ordered Sn₀.₄Si₀.₆ (space group Cm) | vdW-DF2 | volume per atom 27.8 Å3/atom
AlTlZnSe₃Te (space group P1), under biaxial strain of -0.5% in the (001) plane | HSE | volume per atom 27.9 Å3/atom